{"compound": "Ti3Ir on CdSe(10-10)", "method": "r²SCAN with HSE06 band edges", "remark": "this method failed its lab check", "φBn [eV]": -0.21, "φBp [eV]": 1.62}
{"compound": "YAu on ZnO(0001)", "method": "r²SCAN with HSE06 band edges", "remark": "this method failed its lab check", "φBn [eV]": -0.99, "φBp [eV]": 3.49}
{"compound": "cubic NiAl(110)/trigonal Mg3Sb2(10-11) interface", "method": "r²SCAN+rVV10 with HSE06 band edges", "remark": "this method failed a lab check: a barrier's change between two metals on one substrate", "φBn [eV]": 0.22, "φBp [eV]": 0.29}
{"compound": "Si(110)/Ti5Si3 interface, with Sb segregated at the interface", "method": "r²SCAN with HSE06 band edges", "remark": "this method failed its lab check", "φBn [eV]": 0.25, "φBp [eV]": 0.87}